Calculated properties

YScSb in P4/nmm, tetragonal
functional: HSE06
frequency of the lowest Γ-point optical mode (negative values denote imaginary frequencies): 86.94 1/cm